{"compound": "orthorhombic SnPb2Se3", "space_group": "Immm", "method": "DFT (r2SCAN)", "V/N [A^3/atom]": 28.8}